Calculated properties

amorphous InGaZnO₄ with a low mass density of 4.75 g cm⁻³, O atom (bonded to 1 In and 3 Zn; 3.09 Å from the defect) at an O vacancy (charge 0; the missing O was bonded to 1 Ga and 2 Zn; nearest metals Ga at 1.5 Å, Zn at 1.7 Å, Zn at 2.8 Å, In at 3.1 Å and Ga at 3.6 Å) by r2SCAN meta-GGA (remark: not checked against measurements; a learned potential made the glass; with the core hole its sign may differ) => O 1s binding energy shift in the initial-state approximation, relative to the O mean in the pristine film 0.01 eV, defect-induced initial-state shift in the O 1s binding energy of the same atom -0.03 eV
α-quartz SiO₂, Agᵢ center, total magnetization (μB): 1 for q = +2, 0 for q = +1 by HSE06 hybrid DFT (remark: such barriers missed their lab check, and real ones can be far lower) => classical hole trapping barrier from configuration-coordinate potential energy curves, defect charge +1 before capture 0.20 eV, Marcus barrier for hole capture in charge state +1 0.19 eV